Simulation summary

r2SCAN+rVV10 predicts that Pca2₁ HfO2 with Ca on 6.25% and W on 6.25% of the cation sites (unstressed, a single quasi-random Hf28Ca2W2O64 supercell, uniform P reversal in which polar and spacer layers trade places) has an average anion displacement relative to the cations of 0.568 Å and an effective charge per anion over the polarisation reversal path of -1.96 e.